DFT results

Formula	Case	Method	Remark	Electronic reaction energy [eV]	Reaction free energy with each gas at 1 bar (200 °C) [eV]	Reaction free energy with each gas at 1 bar (300 °C) [eV]	Reaction free energy with each gas at 1 bar (400 °C) [eV]
the reaction MoF6(g) + 7 Si2Cl6(g) → MoSi2(s) + 21/2 SiCl4(g) + 3/2 SiF4(g)	-	rev-vdW-DF2	this method missed its lab check, putting depositions too far uphill	-8.02	-10.13	-10.51	-10.88
reaction Cu(P(CH3)3)(acac)(g) + 3/2 [Al(N(CH3)2)3]2(g) → CuAl2(s) + Al(N(CH3)2)2(acac)(g) + P(CH3)3(g) + 7/2 HN(CH3)2(g) + 7/2 CH3NCH2(g)	acac: acetylacetonate	optB88-vdW//rev-vdW-DF2	this method missed its lab check, putting depositions too far uphill	6.75	1.04	-0.05	-1.13
the reaction Cu(hfac)2(g) + 3 Al(C2H5)3(g) → CuAl(s) + 2 Al(C2H5)2(hfac)(g) + 5 C2H4(g) + 5/2 H2(g)	hfac: hexafluoroacetylacetonate	optB88-vdW//rev-vdW-DF2	this method missed its lab check, putting depositions too far uphill	-1.03	-4.85	-5.51	-6.17
the reaction 9 Cu(P(CH3)3)Cp(g) + 15/2 [AlH(CH3)2]2(g) → Cu9Al4(s) + 3 Al(CH3)2Cp(g) + 8 Al(CH3)3(g) + 6 CpH(g) + 9 P(CH3)3(g) + 9/2 H2(g)	-	rev-vdW-DF2	this method missed its lab check, putting depositions too far uphill	-2.00	-11.72	-13.61	-15.47
the reaction W(C6H6)2(g) + 9 CH3OH(g) → W(s) + 9 CO(g) + 12 CH4(g)	-	r2SCAN+rVV10//rev-vdW-DF2	this method missed its lab check, putting depositions too far uphill	-0.99	-9.63	-11.18	-12.71
reaction Co(iPr-amd)2(g) + 3 SiH2I2(g) → CoSi2(s) + 2 HiPr-amd(g) + SiI2(g) + 4 HI(g)	HiPr-amd: N,N'-diisopropylacetamidine, iPr-amd: N,N'-diisopropylacetamidinate	RPBE//rev-vdW-DF2	this method missed its lab check, putting depositions too far uphill	0.45	-1.61	-2.03	-2.45
reaction 3 Al(CH3CH(CH2)CH3)3(g) + Zr(N(CH3)2)3Cp(g) → ZrAl3(s) + 7/6 CH3CH(CH3)CH3(g) + 47/6 CH3C(CH2)CH3(g) + 3 CH3NCH2(g) + 5/3 CH3CCH(g) + 4 H2(g)	-	rev-vdW-DF2	this method missed its lab check, putting depositions too far uphill	10.85	-0.47	-2.52	-4.56
reaction Ir(cod)Cp(g) + 69/4 O2(g) → Ir(s) + 13 CO2(g) + 17/2 H2O(g)	cod: 1,5-cyclooctadiene	RPBE//rev-vdW-DF2	this method missed its lab check, putting depositions too far uphill	-71.38	-73.09	-73.53	-73.98